When a Br atom (bonded to Al of the surface; accepting an H bond from F) of reacted HBr (split into Br (on Al) and H (on F)) on partially F-terminated AlN(0001) (three F to every four top Al atoms) (coverage 1.00 × 10¹⁴ cm⁻²) is calculated with r²SCAN+rVV10 (remark: the slab has an unscreened polarization field; other products may be lower), the bond length between adsorbate Br and surface Al is 2.38 Å, the H···A hydrogen-bond length (accepted from F) is 1.84 Å and the height above the topmost non-hydrogen atom of the adsorbate-free surface is 0.6 Å.